Q: What does HSE06 give for Co5GaAl4 [P4/mmm, #123]?
A: The N(E) within ~0.2 eV of E_F is 0.230 states/eV per atom.

Q: What does r2SCAN give for BaCa (100) [P4/nmm, #129] (9.3-Å-thick slab)?
A: The N(E) within ~0.2 eV of E_F is 1.389 states/eV per atom.

Task: estimate the PBEsol result for Ag3Cu2 (11-20) [R-3m, #166] (11.1-Å-thick slab).
Answer: N(E) within ~0.2 eV of E_F 0.352 states/eV per atom

Q: What does r2SCAN give for SrAuP (100) [I4_1md, #109] (8.5-Å-thick slab)?
A: The N(E) within ~0.2 eV of E_F is 0.361 states/eV per atom.

Task: estimate the MS0 result for a sheet of Mo2ReS4Se2 [Cm] (1 layer).
Answer: N(E) within ~0.2 eV of E_F 0.477 states/eV per atom

Task: estimate the r2SCAN result for Ag4CuIn (11-20) [P3m1, #156] (4.4-Å-thick slab) (remark: doubtful).
Answer: N(E) within ~0.2 eV of E_F 0.303 states/eV per atom

Task: estimate the r2SCAN result for Hf6GaBi2 (10-10) [P-62m, #189] (13.1-Å-thick slab).
Answer: N(E) within ~0.2 eV of E_F 0.840 states/eV per atom

Q: What does r2SCAN give for Pt2Ni8Ga (110) [C2/m, #12] (6.9-Å-thick slab)?
A: The N(E) within ~0.2 eV of E_F is 0.931 states/eV per atom, the spin polarisation near the Fermi level is -60.38 % and the maximum site-projected spin moment is 0.856 μ_B.

Q: What does PBEsol give for Sc3Ru2Co [Cmmm, #65]?
A: The N(E) within ~0.2 eV of E_F is 0.761 states/eV per atom, the G_H is 62.77 GPa, the polycrystalline Young's modulus (Hill) is 164.9 GPa, the ν (Hill average) is 0.314, the aggregate compressional wave velocity V_P is 5.710 km/s and the isotropic aggregate V_S is 2.974 km/s.

Q: What does HISS give for Rh4CuAl5 (101) [P4/mmm, #123] (11.6-Å-thick slab)?
A: The N(E) within ~0.2 eV of E_F is 0.238 states/eV per atom.

Task: estimate the GAM result for Ti2ZnN MAX phase.
Answer: N(E) within ~0.2 eV of E_F 0.520 states/eV per atom

Task: estimate the r2SCAN+D3(BJ) result for A15 W (remark: doubtful).
Answer: N(E) within ~0.2 eV of E_F 0.282 states/eV per atom

Q: What does r2SCAN+rVV10+SOC give for the (10-10) surface of Ru4Pt [P63/mmc] (9.4 Å film)?
A: The N(E) within ~0.2 eV of E_F is 1.212 states/eV per atom.

Task: estimate the LDA result for a (100) film of MgScHf (with a thickness of about 8 Å).
Answer: N(E) within ~0.2 eV of E_F 1.266 states/eV per atom

Task: estimate the r2SCAN result for a (110) film of Y2CuGa (approx. thickness 7 Å, Au instead of the outermost Ga).
Answer: N(E) within ~0.2 eV of E_F 0.758 states/eV per atom

Q: What does MS-PBEl give for YbGa (110) [Pm-3m, #221] (5.0-Å-thick slab) (remark: doubtful)?
A: The N(E) within ~0.2 eV of E_F is 0.807 states/eV per atom.